DFT results

Si-O bond breaking by H2F3⁻ in the water-solvated Si(OSiH3)2(CH3)-OSiH3 cluster model of a low-permittivity organosilicate, 3 further explicit waters, etchant at 1 mol/L, associative path / r²SCAN-D4/SMD//B3LYP-D4 (remark: this method missed its lab check) / activation free energy at 25 °C (largest rise from the reactants or any earlier minimum) 59.1 kJ mol⁻¹ / log10 of the per-bond transition state theory rate in s⁻¹ at 25 °C in 1 M etchant 2.4
the gas-phase dissociation Mo(EtCp)(CO) → Mo(EtCp) + CO / r²SCAN-D4//ωB97X-D3(BJ) (remark: not checked against measurements) / bond dissociation energy at 0 K 2.47 eV
charge-compensated Al/Ce co-doped polar orthorhombic HfO2 (Pca2_1) with Al on 12.5% and Ce on 6.25% of cation sites and vacancies on 3.12% of O sites, stress-free, one quasi-random Hf26Al4Ce2O62 cell / r²SCAN+rVV10 (remark: not checked against measurements) / orientationally averaged ε_∞ 4.71
the gas-phase reaction Nb(SiH3)Cl4 → NbCl4 + SiH3 / ωB97M-V//PBE0-D3(BJ) (remark: not checked against measurements) / bond dissociation enthalpy at 298 K 134.5 kJ mol⁻¹ / Δ_rG (298 K, 1 bar) 87 kJ mol⁻¹ / Δ_rG (500 K, 1 bar) 55 kJ mol⁻¹ / Δ_rG (700 K, 1 bar) 24 kJ mol⁻¹
amorphous SiO2 after drying, with exposed, strained Si and a free OH coverage of 1.4 per nm², reaction SiCl4 → SiCl3* + Cl*, 1.45 nm² cell, gas at 10 Pa / transition-state theory on ωB97M-V//r²SCAN+rVV10 (remark: r2SCAN+rVV10 missed its lab check on sticking probabilities; one patch of a glass that a learned potential made; the slab has a lower form; with estimated vibrations) / log10 of the net turnover frequency in s⁻¹ at 150 °C, neglecting competing reactions -5.5 / log10 of the net turnover frequency in s⁻¹ at 250 °C, neglecting competing reactions -4.5 / log10 of the net turnover frequency in s⁻¹ at 350 °C, neglecting competing reactions -3.8 / log10 of the net turnover frequency in s⁻¹ at 450 °C, neglecting competing reactions -3.3
regular Si-Si bond with added 2 F near the interface of SiO2 on Si(001) (model 3), 1.6 Å into the Si from interface 1 / HISS (remark: one site in one model; shallow levels aren't counted) / stable charge q for E_V ≤ E_F ≤ E_C of Si 0.00 e
ZnO:B (P63mc, [B] = 1.2×10²¹ cm⁻³, 2.78% of Zn sites), periodic array of neutral dopants, at the undoped r2SCAN lattice, no spin-orbit coupling / r2SCAN (remark: the same calculation in HSE06 missed its lab check) / calculated bandgap shift upon doping, measured between the host-like band edges -0.049 eV
reaction Rh(CH2CHCH2)(CO)2* + H* → Rh(CO)2* + CH3CHCH2* on the Rh(211) surface / r²SCAN+rVV10//rev-vdW-DF2 (remark: this method puts whole depositions too far uphill; the slab's lower magnetic state isn't used) / surface reaction energy ΔE, each adsorbate in its own cell 0.12 eV
(001) surface of antipolar orthorhombic (Pbca) Hf0.5Zr0.5O2, long axis a, with water at a chemical potential of -1.0 eV from a free molecule's energy at 0 K, lowest termination found / r²SCAN+rVV10 (remark: not checked against measurements) / water coverage 9.5 H2O per nm²
bare Mo(110), Cl atom (bonded to Si) of intact adsorbed SiCl4, coverage 0.89 per nm² / r²SCAN+rVV10 (remark: at best metastable, as a reacted form is lower) / d_Cl-Si 2.02 angstrom / perpendicular height above the outermost heavy atom of the adsorbate-free substrate 5.5 angstrom
gas-phase dissociative electron attachment e⁻ + TiCl4(NMe3) → TiCl4⁻ + NMe3 / PBE0-D3(BJ)//ωB97X-D3(BJ) (remark: not checked against measurements) / thermodynamic energy threshold E_thr at 0 K -2.13 eV
Pca2₁ Hf0.5Zr0.5O2 with Sc on 6.25% and Ta on 6.25% of the cation sites, stress-free, one quasi-random Hf14Zr14Sc2Ta2O64 cell, uniform polarization reversal with oxygen crossing the cation planes, through Pbcm / r²SCAN+rVV10 / anion switching displacement relative to the cations (mean) 0.692 angstrom / path-averaged Z* per anion -2.03 e
Sc/F co-doped HfO2 (antipolar o-phase, Pbca, 6.25% Sc on cation sites, 3.12% F on anion sites), stress-free, one quasi-random Hf30Sc2O62F2 cell / LDA (remark: not checked against measurements) / energy above the polar orthorhombic phase (Pca2_1) -17.2 meV per formula unit
otherwise H-covered Si(001)-2×1, strained by +1.5% in its plane, reaction Cl* + H* → HCl(g) (recombinative desorption) at the two atoms of one dimer (Si-Cl and Si-H), 2.44 nm² cell / RPBE//r²SCAN+rVV10 (remark: not checked against measurements; a bare dimer is flat rather than buckled in some state; on this stretched face a flat dimer may be lower) / reaction energy including product desorption 2.52 eV
charge-compensated Gd/Ga co-doped polar orthorhombic ZrO2 (Pca2_1) with Gd on 3.12% and Ga on 3.12% of cation sites and vacancies on 1.56% of O sites, stress-free, one quasi-random Zr30GdGaO63 cell / LDA / mean strain-clamped static permittivity, electronic plus ionic 26.9 / static dielectric constant along the long a axis at fixed strain 21.8 / ε_22^S (static) 27.3 / polar-axis (c) static dielectric constant, strain-clamped 31.6
interstitial C at the Σ3 (112)[1-10] symmetric tilt grain boundary in L12 Al3Sc, 0.61 solute atoms per nm² / LAK + Landauer transport (remark: the same calculation in r2SCAN missed its lab check on pure metals' clean boundaries; may not be converged) / excess specific resistance relative to the clean boundary 0.1 fΩ m² / RA product 1.87 fΩ m² / electron reflection coefficient R (mean) 51.2 % / Landauer G/A 0.2738 ×10¹⁵ S/m²
the reaction cyclo[CCCH2CHCHCHCHCH]* → cyclo[CCCH2CHCHCCHCH]* + H* on Al/Ir-terminated IrAl(110) / harmonic transition-state theory on optB88-vdW//rev-vdW-DF2 (remark: the same calculation in rev-vdW-DF2 missed its lab check on barriers) / base-10 logarithm of the forward reaction rate constant in s⁻¹ at 200 °C -0.9 / base-10 logarithm of the forward reaction rate constant in s⁻¹ at 300 °C 1.6 / base-10 logarithm of the forward reaction rate constant in s⁻¹ at 400 °C 3.4 / log10 of the reverse rate constant in s⁻¹ at 300 °C, per site at unit coverages 2.7
β-Ga2O3:Ge (C2/m, [Ge] = 6.3×10²⁰ cm⁻³, on 1.67% of Ga sites), periodic array of neutral dopants, site beside 4 O, at the undoped r2SCAN lattice, site symmetry m, no spin-orbit coupling / TASK on r²SCAN geometries (remark: the same calculation in HSE06 missed its lab check; another form is close in energy, and other methods may prefer it) / calculated bandgap shift upon doping, measured between the host-like band edges -0.073 eV
In-Ga-Zn oxide (amorphous, 4:1:1 metal atomic ratio), O atom (bonded to 3 In; to 3 In and 1 Zn without the defect; 3.92 Å from the defect) at an O vacancy holding two H (charge 0; as two H on metals; the missing O was bonded to 3 In and 1 Zn; nearest metals In at 2.1 Å, In at 2.1 Å, In at 2.1 Å, In at 3.3 Å and In at 3.8 Å) / r2SCAN (remark: not checked against measurements; a learned potential made the glass; includes a lasting rearrangement of the glass; with the core hole its sign may differ) / O 1s binding energy shift in the initial-state approximation, relative to the O mean in the pristine film -0.14 eV / O 1s binding energy shift in the initial-state approximation, relative to the same atom without the defect -0.56 eV
Ti(N(CH3)2)2Cl2 + AlCl3 → Ti(N(CH3)2)2Cl + AlCl4 (all species adsorbed on Al3Ti(110), Al termination) / rev-vdW-DF2 (remark: this method puts whole depositions too far uphill) / surface reaction energy ΔE, each adsorbate in its own cell 0.48 eV
the gas-phase reaction Ru(tmm)(CO)2 + C6H5OH → RuH(OC6H5)(tmm)(CO)2, second reactant: a molecular model of a phenolic hydroxyl; surface modeled: an oxidised carbon mask, or a resist; tmm: trimethylenemethane / transition-state theory with Eckart tunneling on ωB97M-V//ωB97X-D3(BJ) (ωB97X-V for some structures) (remark: not checked against measurements; in ωB97M-V at 300 °C it's limited by the product's own Gibbs energy, so only an upper bound; a species has a lower, rearranged form; a lower saddle may exist; needs a change of spin, so may be far slower; a species is a high-lying triplet, not what would really form) / log10 of the per-collision reaction probability for the singlet pathway at 100 °C in the high-pressure limit -26.5 / log10 of the per-collision reaction probability for the singlet pathway at 200 °C in the high-pressure limit -21.8 / log10 of the per-collision reaction probability for the singlet pathway at 300 °C in the high-pressure limit -18.7 / log10 of the per-collision reaction probability for the singlet pathway at 400 °C in the high-pressure limit -16.5
4H-silicon carbide (P6_3mc), B–O complex (B(C)–O(i)), in its lowest form at each charge / r2SCAN (remark: not checked against measurements) / transition level (+/-) above E_v 1.42 eV / d(E_T − E_V)/dp, +1/-1 level 7 meV/GPa / pressure coefficient of the depth of the (+1/-1) charge transition level below the conduction band edge -4 meV/GPa
zinc-blende InP (F-43m), Ge on P's site, in its lowest form at each charge / r2SCAN / lowest eigenvalue of the elastic dipole tensor in charge state 0 (positive for lattice expansion) -0.7 eV / intermediate eigenvalue of the elastic dipole tensor in charge state 0 (positive for lattice expansion) 4.7 eV / largest principal value of the elastic dipole tensor in charge state 0 (positive for lattice expansion) 4.7 eV
amorphous InGaZnO4 quenched at 270 K/ps, O atom (bonded to 2 In and 2 Zn; 2.89 Å from the defect) at an O vacancy holding two H (charge +2; as one H on metal and a hydroxyl; the missing O was bonded to 2 Ga and 1 Zn; nearest metals Ga at 1.8 Å, Zn at 1.9 Å, Ga at 2.4 Å, In at 2.8 Å and Zn at 3.6 Å) / LAK on r²SCAN geometries (remark: such values missed their lab check; a learned potential made the glass; includes a lasting rearrangement of the glass) / ¹⁷O quadrupole coupling constant (C_Q) 1.25 MHz